DFT results

* Ga-Zn-O in the amorphous phase (Ga:Zn at. ratio 1:2), O atom (bonded to 1 Ga and 3 Zn; 3.80 Å from the defect) at interstitial H (charge -1; as a hydroxyl; nearest metals Zn at 2.3 Å, Zn at 2.4 Å, Zn at 2.4 Å, Zn at 2.7 Å and Ga at 2.9 Å): r2SCAN meta-GGA (remark: not checked against measurements; a learned potential made the glass; it may ionize in a larger cell; metals trap two of the electrons, and in HSE06 such forms are almost never as stable as charge +1; includes a lasting rearrangement of the glass; without the cell's charged background, about 0.2 eV higher per unit of positive charge; with the core hole its sign may differ) initial-state ΔBE(O 1s) vs. the O mean in the defect-free film -0.13 eV, initial-state O 1s core-level binding energy shift relative to the same atom in the defect-free structure -0.17 eV
* beta-Ga2O3, Li–vacancy complex (Li_Ga–V_O), with the Ga site 6-coordinated by O (⟨d⟩ = 2.00 Å) and the O site 3-coordinated by Ga (⟨d⟩ = 1.87 Å), net spin moment 1 μ_B at q = -1, 0 μ_B at q = -2, q = -1 metastable: r2SCAN meta-GGA (remark: one charge is never the lowest (negative U); such energies were too low in their lab check) E_abs for electron photoemission to the conduction band from q = -2 (vertical) 2.37 eV